Simulation summary

formula & symmetry & case & method & result \\
\hline
Hf$_4$InC$_2$Sb & #187 & at 5 GPa & HSE06 & theoretical energy gap 0.00 eV \\
BaSrAl4Se4Te4 & C222 & - & GW (G₀W₀@HSE06) & threshold energy for strong absorption (10 per micrometer) 4.477 eV; R at 589 nm 16.23 %; 589 nm refractive index 2.350; extinction coefficient at 589 nm 0.000; 193 nm refractive index 2.825; extinction coefficient at 193 nm 1.997 \\